InGa$_2$Al$_2$Sb$_5$ [No. 44], under 2 GPa pressure by GGA-PBEsol => lattice constant a 4.344 Å, lattice constant b 4.349 Å, lattice constant c 30.66 Å, density 5.258 g/cm³, mean distance to the nearest neighbour 2.645 Å, shortest distance from Al to its first shell of neighbours 2.636 Å
CuGeO$_2$ [No. 12], under 3 GPa pressure by rev-vdW-DF2 => lattice constant a 4.559 Å, lattice constant b 4.096 Å, lattice constant c 9.301 Å, density 6.455 g/cm³, mean distance to the nearest neighbour 1.999 Å, mean distance from the Cu site to its 5 nearest neighbours 2.142 Å
Sn3STe2 [P-3m1], -2% uniaxial strain along [0001] by GGA-PBEsol => lattice constant a 4.356 Å, lattice constant c 10.28 Å, density 6.321 g/cm³, mean distance to the nearest neighbour 3.011 Å, shortest distance from Sn to its first shell of neighbours 2.902 Å, longest distance from Sn to its first shell of neighbours 3.122 Å
Ag2InGaTe4 [C2] by LDA => lattice constant a 8.882 Å, lattice constant b 12.35 Å, lattice constant c 6.281 Å, density 6.205 g/cm³, mean distance to the nearest neighbour 2.663 Å
HfVMn [No. 74], uniaxially strained by +2% along [001] by GGA-PBE => lattice constant a 5.008 Å, lattice constant b 5.090 Å, lattice constant c 7.196 Å, density 10.30 g/cm³, mean distance to the nearest neighbour 2.661 Å, shortest distance from Hf to its first shell of neighbours 2.945 Å
WSSe [No. 187], -1.6% biaxial strain parallel to (0001) by PBE+D3(BJ) => lattice constant a 3.161 Å, lattice constant c 25.07 Å, density 9.029 g/cm³, mean distance to the nearest neighbour 2.452 Å, shortest distance from W to its first shell of neighbours 2.402 Å, longest distance from W to its first shell of neighbours 2.521 Å
CaCu$_3$Mn$_4$O$_{12}$ [No. 204] by PBE+U => lattice constant a 7.399 Å [experiment: a = 7.241 Å (cubic perovskite-like, X-ray diffraction)]
TaSiAs [P4/nmm] by GGA-PBEsol => lattice constant a 3.482 Å, lattice constant c 7.858 Å, density 9.901 g/cm³, mean distance to the nearest neighbour 2.598 Å, shortest distance from Ta to its first shell of neighbours 2.653 Å, longest distance from Ta to its first shell of neighbours 2.795 Å [experiment: a = 3.499, c = 7.857 Å (tetragonal)]